Computed values

With GGA-PBEsol, we obtain for Ni2LuSi2 (I4/mmm) a ρ of 8.221 g/cm^3, an average nearest-neighbor distance of 2.406 angstrom, a lattice constant a of 3.865 angstrom, a unit cell dimension c of 9.427 angstrom and a ⟨dNN⟩ (Ni site, 8-fold coordination) of 2.498 angstrom.
With r²SCAN, we obtain for ordered Ge0.375Sn0.625 (R3m) a ρ of 5.490 g/cm^3, an average nearest-neighbor distance of 2.670 angstrom, a lattice constant a of 4.421 angstrom, a unit cell dimension c of 43.51 angstrom and a ⟨dNN⟩ (Sn site, 4-fold coordination) of 2.748 angstrom.
Calculations on Nb2Zr2CB3 (Cmmm) with r²SCAN yield a ρ of 6.590 g/cm^3, an average nearest-neighbor distance of 2.336 angstrom, a lattice constant a of 6.668 angstrom, a length of lattice vector b of 9.405 angstrom, a unit cell dimension c of 3.316 angstrom and a ⟨dNN⟩ (B site, 6-fold coordination) of 2.361 angstrom.
Calculations on ordered GaP0.8Sb0.2 (I-4) with r²SCAN yield a ρ of 4.543 g/cm^3, an average nearest-neighbor distance of 2.389 angstrom, a lattice constant a of 8.820 angstrom, a unit cell dimension c of 5.584 angstrom and a ⟨dNN⟩ (Ga site, 4-fold coordination) of 2.420 angstrom.
With HSE, we obtain for PtCaBaO3 (C2/m) a ρ of 7.575 g/cm^3, an average nearest-neighbor distance of 2.160 angstrom, a lattice constant a of 13.19 angstrom, a length of lattice vector b of 3.959 angstrom, a unit cell dimension c of 7.340 angstrom and an angle β between the conventional lattice vectors a and c of 105.8 °.
With r²SCAN, we obtain for PdLi2F3Cl (Amm2) a ρ of 3.599 g/cm^3, an average nearest-neighbor distance of 1.989 angstrom, a lattice constant a of 3.059 angstrom, a length of lattice vector b of 9.171 angstrom, a unit cell dimension c of 6.999 angstrom and a ⟨dNN⟩ (Li site, 6-fold coordination) of 2.333 angstrom.
Calculations on ordered Ga0.6Al0.4As0.2P0.8 (Imm2) with r²SCAN yield a ρ of 3.680 g/cm^3, an average nearest-neighbor distance of 2.377 angstrom, a lattice constant a of 3.893 angstrom, a length of lattice vector b of 3.893 angstrom, a unit cell dimension c of 27.50 angstrom and a ⟨dNN⟩ (P site, 4-fold coordination) of 2.372 angstrom.
Calculations on barium yttrium oxide (BaY2O4) (Fd-3m) (biaxial ε∥ = +0.75%, (110) plane) with r²SCAN yield a ρ of 5.065 g/cm^3, an average nearest-neighbor distance of 2.336 angstrom, a shortest O–neighbor distance in the first coordination shell of 2.302 angstrom, a d_max from O to its first coordination shell of 2.523 angstrom and a lattice strain perpendicular to the (110) planes of -0.746 %.
With r²SCAN, we obtain for ZrNb4 (R-3m) a ρ of 8.143 g/cm^3, an average nearest-neighbor distance of 2.815 angstrom, a lattice constant a of 4.760 angstrom, a unit cell dimension c of 14.43 angstrom and a ⟨dNN⟩ (Zr site, 8-fold coordination) of 2.944 angstrom.
Calculations on CrTi2N (R-3m) with r²SCAN yield a ρ of 5.271 g/cm^3, an average nearest-neighbor distance of 2.258 angstrom, a lattice constant a of 2.926 angstrom, a unit cell dimension c of 20.62 angstrom and a ⟨dNN⟩ (Ti site, 3-fold coordination) of 2.080 angstrom.
With r²SCAN, we obtain for AuRbI2 (P63/mmc) a ρ of 3.629 g/cm^3, an average nearest-neighbor distance of 2.850 angstrom, a lattice constant a of 5.913 angstrom, a unit cell dimension c of 16.21 angstrom and a ⟨dNN⟩ (Rb site, 6-fold coordination) of 3.727 angstrom.
Calculations on Sn4As7N (R3) with r²SCAN yield a ρ of 6.214 g/cm^3, an average nearest-neighbor distance of 2.335 angstrom, a lattice constant a of 9.084 angstrom, a unit cell dimension c of 11.37 angstrom and an average first-shell bond length around the Sn site of 2.621 angstrom.